Simulation summary

compound & space group & system & functional & remark & formation energy [eV per atom] \\
\hline
Sr$_2$Fe$_2$As$_2$N & #12 & - & PBEsol & - & -0.79 \\
SnSiO$_4$ & #65 & - & r²SCAN & - & -2.27 \\
α-AgGaO$_2$ & - & - & PBEsol+D3 & doubtful: it includes the strain energy of another functional's geometry & -1.37 \\
PtTe & P63/mmc & - & PBEsol & - & -0.21 \\
TaV$_5$ & #164 & - & SOGGA & - & 0.03 \\
LaScAg$_2$Cd$_2$P$_4$ & #156 & 2 + 2 superlattice & PBEsol & - & -0.62 \\
LuScNAs & #10 & 1 + 1 superlattice & vdW-DF-cx & doubtful: it includes the strain energy of another functional's geometry & -1.67 \\
Pd$_3$CuAgSb & #47 & 1 + 1 superlattice & r2SCAN+SOC & doubtful: it includes the strain energy of another functional's geometry & -0.21 \\